## antipolar orthorhombic (Pbca) ZrO2 with Y on 12.5% of the cation sites and compensating vacancies on 3.12% of the O sites, clamped to the polar phase's (111) plane at -2% biaxial strain, in its own lowest orientation, one quasi-random Zr28Y4O62 cell
r2SCAN+rVV10 results
effective CN of Y: 6.8
average bond distance of Y to its bonded neighbors: 2.282 Å
effective CN of Zr: 6.6
average bond distance of Zr to its bonded neighbors: 2.132 Å
effective CN of O: 3.4
average bond distance of O to its bonded neighbors: 2.145 Å

## (Y, P) co-doped anatase TiO2 (1 Y_Ti + 1 P_Ti in 16 f.u.), most stable configuration found, stress-free, Pm symmetry
r2SCAN+rVV10 results
remark: not checked against measurements
effective coordination number (ECN) of yttrium: 5.3
maximum atomic displacement of Y relative to its ideal position: 0.03 Å
average length of the bonds to phosphorus: 1.556 Å
shortest nearest-neighbour bond length at P sites: 1.544 Å
effective coordination number (ECN) of phosphorus: 4
maximum atomic displacement of P relative to its ideal position: 0.48 Å

## yttrium-doped Hf0.5Zr0.5O2 in the polar Pca2_1 phase, Y on 12.5% of cation sites with compensating V_O on 3.12% of O sites, εxx = εyy = -2% referred to the polar phase's (111) plane, this phase's own lowest-energy orientation, one SQS realization, Hf14Zr14Y4O62
r2SCAN+rVV10 results
effective CN of Y: 6.9
average bond distance of Y to its bonded neighbors: 2.279 Å
effective CN of Hf: 6.5
average bond distance of Hf to its bonded neighbors: 2.112 Å
effective CN of Zr: 6.6
average bond distance of Zr to its bonded neighbors: 2.134 Å